Formula	Symmetry	Theory	Remark	Magnetization M [μB per atom]
Ba$_3$Sm$_4$O$_9$	No. 146	r2SCAN	4f moments left out	0.0
ThNiC2	Amm2	r2SCAN	-	0.0
Ag2PdO2	Immm	r2SCAN+rVV10	-	0.0
MgGa2S4	I-4	r2SCAN	-	0.0
YbAu2	I4/mmm	r2SCAN+rVV10	-	0.0
NdNiGe	No. 62	r2SCAN	4f moments left out	0.0
KBaPt3Sb3	P-6	r2SCAN+rVV10	-	0.0
In$_2$Ge$_3$Te$_3$O$_{18}$	No. 155	r2SCAN	-	0.0
Sm$_3$Co$_2$Ge$_4$	No. 12	r2SCAN	4f moments left out	0.0
Li2Sr2Ta3O10	I4/mmm	r2SCAN	-	0.0
lithium potassium tungstate	No. 173	r2SCAN	-	0.0
KLi3Nb4O8	P-3m1	r2SCAN	-	0.0
BaPt	No. 221	r2SCAN+rVV10	-	0.0
Sr$_2$ScAlO$_5$	No. 46	r2SCAN+rVV10	-	0.0
CsTi$_2$Se$_3$S	No. 166	PBE	-	0.0
La3Ir2Cu2Zn4	Immm	r2SCAN	-	0.0
LiMgIrH$_6$	No. 216	r2SCAN	-	0.0
PTO	No. 148	r2SCAN	-	0.0
TiCuGa$_2$	No. 123	PBE	-	0.0
Sc3Mg2Hf2Al13	P4mm	r2SCAN	-	0.0
ZnSc$_2$Ga$_2$O$_7$	No. 186	r2SCAN	-	0.0
K$_4$MoO$_5$	No. 2	r2SCAN	-	0.0
Zr2VAs2	P4/nmm	PBEsol	-	0.0
LaMg3	Fm-3m	r2SCAN	-	0.0